Simulation summary

formula	case	theory	remark	mean tilt of the tails from the surface normal [degrees]
H-terminated Ge(111) (one H per surface Ge atom)	ordered monolayer of the alkyne C10H18 (Ge-H* + R-C≡CH → Ge-CH=CHR*, R = octyl), 4.81 × 10¹⁴ molecules/cm², 2 per cell	rev-vdW-DF2	this kind of calculation missed its lab check; such tilts were far too large	35